DFT results

Within hybrid DFT (HSE06), SrZrAs2 (R-3m) is found to have a volume of 24.8 Å³ per atom.
Within r²SCAN+U, SrFe2TeF4 (C2) is found to have a net magnetic moment of 0.00 μB per atom.
Within DFT (PBE), Sr2Cu6P5 (I4/mmm) is found to have a formation energy of -0.47 eV per atom.
bismuth zinc titanate (Pm) was studied in r²SCAN+rVV10, where its volume equals 13.6 Å³ per atom.